formula & space group & theory & remark & energy of mixing from Cd2TiO4 and Cd2ZrO4 in the P4322 structure [meV/atom] \\
\hline
Cd8ZrTi3O16 & P2, monoclinic & vdW-DF-cx & doubtful: it includes the strain energy of another functional's geometry & 3.439 \\